First-principles data

Compound  Space group  System  Method  Remark  Result
Sn2HfSiO8  C2  at the lattice parameters of Sn2GeSiO8  GGA-PBE  doubtful  hole conductivity effective mass (directional harmonic mean) 4.957 m₀
luzonite Ga3AlAs4  P-43m  +2.4% biaxial strain in the (001) plane, other dimensions held  RPBE+D4  -  hole conductivity effective mass (directional harmonic mean) 0.109 m₀; strain energy Es 12.38 meV per atom; avg. in-plane stress (+ = tension) 3.519 GPa
AlIn4GaTe3Se3  -  sheet, in-plane εxx = εyy = +0.75%  GGA-PBEsol  doubtful  hole conductivity effective mass (directional harmonic mean) 3.092 m₀
Cs2ZnSeSO6  R-3m  +0.5% biaxial strain in the (0001) plane  GGA-PBEsol  doubtful  hole conductivity effective mass (directional harmonic mean) 7.394 m₀